bare Ta(110) surface, surface Ta atom (bonded to 2 H and 10 Ta; level with the adsorbate-free surface's top heavy atom; one of 2 alike) beside reacted AsH3 (split into As (on Ta) and 3 × H (on Ta)), adsorbate coverage of 0.81 per nm²
functional: RPBE ΔSCF on r2SCAN+rVV10 geometries
remark: its lab check passed, but had no case like this; other products may be lower
Ta 4f7/2 binding energy (referenced to the Fermi level, calibrated to one measured line): 22.00 eV
E_B(Ta 4f7/2) − E_B(substrate Ta 4f7/2): 0.44 eV